MgVO3 [Cmcm] / the RPA on the spins' coupling (on r2SCAN+U's orbitals) (remark: too small to rank the orders) / FM stabilisation energy in the random-phase approximation (RPA) -1 meV per magnetic atom
F₆GaMo [R3̄] / the RPA on the spins' coupling (on r2SCAN+U's orbitals) (remark: too small to rank the orders) / FM stabilisation energy in the random-phase approximation (RPA) -1 meV per magnetic atom
O₉SrV₄ [P4/n] / the RPA on the spins' coupling (on r2SCAN+U's orbitals) / FM stabilisation energy in the random-phase approximation (RPA) -8 meV per magnetic atom
MnO₄Pr [I4₁/amd] / the RPA on the spins' coupling (on r2SCAN+U's orbitals) / FM stabilisation energy in the random-phase approximation (RPA) -10 meV per magnetic atom